We ran DFT-r2SCAN on monoclinic Mg₁₆MnAl₁₂ in #8 and found that its cell volume per atom is 19.4 Å^3/atom.
We ran DFT-r2SCAN on orthorhombic Hf₂ZrSnN in #63 and found that its cell volume per atom is 17.8 Å^3/atom.
We ran r²SCAN+rVV10 on tetragonal Ba₂SnTe₂F₂ in #115 and found that its cell volume per atom is 30.5 Å^3/atom.
We ran DFT-r2SCAN on LaMg2Pd2Ga2 in R-3m and found that its cell volume per atom is 20.2 Å^3/atom.
We ran DFT-r2SCAN on rhombohedral ScHf₂Ru₄Al in #166 and found that its cell volume per atom is 15.8 Å^3/atom.
We ran DFT-r2SCAN on orthorhombic NbRh₂Au in #59 and found that its cell volume per atom is 15.4 Å^3/atom.
We ran DFT-r2SCAN on K2MgBeAs2 in Ibam and found that its cell volume per atom is 23.9 Å^3/atom.
When SrAg4Al9 in I4/mcm is calculated with DFT-r2SCAN, the cell volume per atom is 18.5 Å^3/atom.
We ran DFT-r2SCAN on monoclinic K₃NbO(PO₄)₂ in #14 and found that its cell volume per atom is 15.0 Å^3/atom.
When BaPtZn3 in Cmcm is calculated with DFT-r2SCAN, the cell volume per atom is 22.2 Å^3/atom.
When hexagonal Sc₆CuSn₂ in #189 is calculated with DFT-r2SCAN, the cell volume per atom is 22.4 Å^3/atom.
When triclinic Cu₂Fe₃P₆TeO₂₄ in #1 is calculated with r²SCAN+U, the cell volume per atom is 12.3 Å^3/atom.